DFT results

Within r2SCAN+U, Suzuki-type Na₆MnCl₈ is found to have a mean Mn spin magnetic moment including the spin polarization it induces of 5 μ_B.
CaPdSn6 (Amm2) was studied in r2SCAN meta-GGA, where its interband imaginary permittivity ε″ at 0.5 eV equals 126, its interband imaginary permittivity ε″ at 0.75 eV equals 99, its interband imaginary permittivity ε″ at 1 eV equals 68, its interband imaginary permittivity ε″ at 1.25 eV equals 49, its interband imaginary permittivity ε″ at 1.5 eV equals 40 and its interband imaginary permittivity ε″ at 2 eV equals 26.
Within r2SCAN meta-GGA, HgZnGeS₄ (I4̄) is found to have an unsigned quadrupole coupling constant (QCC) of Ge of 2.57 MHz, a highest Ge NQR frequency of 0.429 MHz, a V_zz at the S nucleus of 12.1 ×10²¹ V/m², an EFG asymmetry parameter η at the S site of 0.84, an unsigned quadrupole coupling constant (QCC) of S of 20.4 MHz and a highest S NQR frequency of 11.3 MHz.
CuZnMo₂O₈ (P1) was studied in r2SCAN meta-GGA, where its minimum Mo–O interatomic distance equals 1.71 Å, its minimum Cu–O interatomic distance equals 1.90 Å and its minimum Zn–O interatomic distance equals 1.96 Å.
Within r2SCAN+rVV10, Sr2Au4GeSb3 (P-4m2) is found to have an average Bader charge of Sr of 1.46 e, an average Bader charge of Au of -0.78 e, an average Bader charge of Ge of 0.07 e and an average Bader charge of Sb of 0.04 e.
FeSbF₄ (C2/m) was studied in r2SCAN+U, where its V_zz at the Fe nucleus equals 11.5 ×10²¹ V/m², its EFG asymmetry parameter η at the Fe site equals 0.90, its V_zz at the Sb nucleus equals -49.2 ×10²¹ V/m², its EFG asymmetry parameter η at the Sb site equals 0.46, its unsigned quadrupole coupling constant (QCC) of Sb equals 646 MHz and its highest Sb NQR frequency equals 187 MHz.
PdAu₂Bi (F4̄3m) was studied in r2SCAN meta-GGA, where its reflectivity at 450 nm equals 54 %, its reflectivity at 550 nm equals 70 %, its reflectivity at 633 nm equals 62 % and its reflectivity at 650 nm equals 61 %.
ScMnFeB₂ (I4̄m2) was studied in r2SCAN meta-GGA, where its V_zz at the Sc nucleus equals -3.24 ×10²¹ V/m², its EFG asymmetry parameter η at the Sc site equals 0.00, its unsigned quadrupole coupling constant (QCC) of Sc equals 17.2 MHz, its highest Sc NQR frequency equals 3.69 MHz, its V_zz at the Mn nucleus equals 1.85 ×10²¹ V/m² and its EFG asymmetry parameter η at the Mn site equals 0.00.
Within r2SCAN meta-GGA, Yb₈Tl₃ (P1̄) is found to have an average Bader charge of Yb of 0.94 e and an average Bader charge of Tl of -2.50 e.
Within HSE06 hybrid DFT, YAuOSe (P4/nmm) is found to have a computed direct gap E_g^dir of 1.30 eV, a computed E_g (with SOC) of 1.22 eV and a computed direct gap E_g,dir with spin-orbit coupling included of 1.22 eV.
Ba₂Zr₆PCl₁₇ (I4/m) was studied in r2SCAN+rVV10, where its chlorine 3p occupation number per atom equals 5.5 and its mean energy of the filled chlorine 3p states measured from the valence band edge equals -5.70 eV.
Ni₅Ir₃ (Cmmm) was studied in r2SCAN meta-GGA, where its d ln M/d ln V equals 12.5 and its B equals 254 GPa.